## (11-20) AuSn2Bi surface (R3m), 6.4 Å film
WC results
remark: doubtful
average DOS within approximately ±0.2 eV of the Fermi level: 0.470 states/eV per atom

## (110) Mg4Sn3 surface (Immm), 7.9 Å film
PBEsol results
calculated band gap Eg: 0.0 eV

## (100) PbBrI surface (Pnma), 8.7 Å film
PBEsol+D3(BJ) results
CBM depth below vacuum: 3.1 eV

## MgSc3Ru2 (P4/mmm), Ag substituting for Mg, 25% Ag
r2SCAN results
lattice parameter a: 3.236 Å
unit-cell parameter c: 10.58 Å
average nearest-neighbor distance at the 12-coordinate dopant site: 3.189 Å
relative change in mean atomic volume: -2.307 %